DFT results

rev-vdW-DF2 run on adsorbed N₂H₄ on Rh(111) (cyclopentadienyl precoverage 1.3 nm⁻²), slab cell with a surface area of 1.57 nm² finished: nearest surface Rh distance from adsorbate N = 2.15 Å, d(N–H) in the adsorbate = 1.03 Å, N-N bond length of the adsorbed species = 1.47 Å